DFT results

HSE12s gives HgZnSSe (Cm) a calculated band-gap energy of 1.3 eV.
PBEsol+DMFT predicts that Cr3 Cu1 (#194) has a largest long-lived d-shell local moment in the paramagnetic state of 0.268 μ_B, a maximum equal-time d-shell moment of 2.007 μ_B and a quasiparticle mass renormalisation of 1.309.
DFT (PBEsol) gives Co2 Cu2 Ni1 (#12) a shortest center-to-vertex distance in the Co coordination polyhedron of 2.358 Å and a longest Co–neighbour distance in the first coordination sphere of 2.537 Å.
r2SCAN+D3(BJ) predicts that S (sulfur) (#15) (shear strain of +4.5% between the [010] and [001] directions) (remark: doubtful) has a conduction-band effective mass of 0.48 m0.
hybrid DFT (HSE06) predicts that Lu1 O3 Sb1 (#160) has a harmonic mean of the directional hole effective masses of 2.003 m0, an arithmetic mean of the Voigt and Reuss shear moduli of 28.87 GPa, a polycrystalline Young's modulus (Hill) of 76.90 GPa, a Poisson's ratio (Voigt–Reuss–Hill average) of 0.332, a longitudinal wave speed c_L in a polycrystal of 4.128 km/s and a shear sound speed (polycrystalline) of 2.071 km/s.
MACE-MPA-0 (machine-learned potential) gives Sn2 V1 W5 (#115) a C44 of 83.69 GPa, a Poisson's ratio (Voigt–Reuss–Hill average) of 0.341, a longitudinal wave speed c_L in a polycrystal of 5.218 km/s, a shear sound speed (polycrystalline) of 2.565 km/s and a Debye temperature Θ_D from the average sound velocity of 337.2 K.
SevenNet-0 (machine-learned potential) predicts that Cd1 Cu4 O6 Sr1 (#25) has an arithmetic mean of the Voigt and Reuss shear moduli of 26.47 GPa, a polycrystalline Young's modulus (Hill) of 71.09 GPa, a Poisson's ratio (Voigt–Reuss–Hill average) of 0.343, a longitudinal wave speed c_L in a polycrystal of 4.366 km/s, a shear sound speed (polycrystalline) of 2.135 km/s and a Debye temperature Θ_D from the average sound velocity of 302.8 K.
hybrid DFT (HSE06) predicts that RuNi2Pt2Pd (P4/mmm) has an electronic density of states near the Fermi level (within about 0.2 eV) of 0.485 states/eV per atom, a spin polarisation in the vicinity of the Fermi level of -9.06 % and a largest local magnetic moment (spin contribution) of 1.240 μ_B.